Calculated properties

Calculations on an ordered monolayer of the amine C6H7N (R-NH2 → RNH2*, R = phenyl) on clean Co(0001) (coverage 3.81 molecules nm⁻², 2 per surface cell) with optB88-vdW on rev-vdW-DF2 geometries (remark: not checked against measurements) yield a reaction energy per molecule relative to the uncoated surface and gas-phase molecules (negative = favorable) of -1.19 eV.